DFT results

Co<sub>4</sub>NiSi<sub>10</sub> [R-3m], Sn incorporated on the Si sublattice (Sn<sub>Si</sub>) (site 5 of 5), Sn doping level: 10% by TPSS => electronic density of states near the Fermi level (within about 0.4 eV) 0.295 states/eV per atom
FeCo<sub>2</sub>Ni [P4/mmm] by GGA-PBEsol => electronic density of states near the Fermi level (within about 0.4 eV) 0.945 states/eV per atom, spin polarisation near the Fermi level -59.69 %, maximum atom-resolved spin moment 2.700 Bohr magnetons
MgHfB<sub>4</sub> [Pmmm], Ag incorporated on the Mg sublattice (Ag<sub>Mg</sub>), 1-in-4 replacement by r²SCAN => electronic density of states near the Fermi level (within about 0.4 eV) 0.204 states/eV per atom
ordered Hf<sub>0.5</sub>Ti<sub>0.5</sub>SSe [P2/m], neutral Ti-on-Hf antisite defect (Ti<sub>Hf</sub>), 24 atoms/cell by LDA => electronic density of states near the Fermi level (within about 0.4 eV) 0.223 states/eV per atom
Mg<sub>5</sub>Pb [P-62m], Zn incorporated on the Mg sublattice (Zn<sub>Mg</sub>) (next to 10 Mg and 2 Pb), 1-in-30 replacement by optB88-vdW => electronic density of states near the Fermi level (within about 0.4 eV) 0.406 states/eV per atom
Si<sub>2</sub>Ge<sub>5</sub>C [P3m1], neutral vacant Ge site (Va<sub>Ge</sub>) (site 2 of 5), 32 atoms/cell by GGA-PBE => electronic density of states near the Fermi level (within about 0.4 eV) 0.229 states/eV per atom
TaNbCN [P3m1], at a (0001) biaxial strain of -0.5% by r²SCAN => electronic density of states near the Fermi level (within about 0.4 eV) 0.376 states/eV per atom
TiAl3 [Cmmm], neutral Ti vacancy, 36-atom cell by GGA-PBEsol => electronic density of states near the Fermi level (within about 0.4 eV) 0.536 states/eV per atom